First-principles data

* amorphous Si4O5N2, reaction Si-O + HBr → Si-Br + H-O of one molecule with one Si-O bond, at one 1.64 Å bond picked as typical, with the attacked Si bonded to 3 O and 1 N, and the leaving O to 2 Si at an angle of 117° to the bond: r2SCAN+rVV10 (remark: this method missed its lab check on reaction energies; a learned potential made the glass) E(product) − E(empty glass) − E(free molecule) 1.90 eV
* otherwise clean InSb(110), reaction H* + H* → H2(g) (recombinative desorption) at two top atoms that face each other across a trough (In-H and Sb-H), 1.80 nm² cell: ωB97M-V//r2SCAN+rVV10 (remark: r2SCAN+rVV10 missed its lab check on barriers) activation energy 0.98 eV, ΔE‡_rev (adsorbed products) 1.63 eV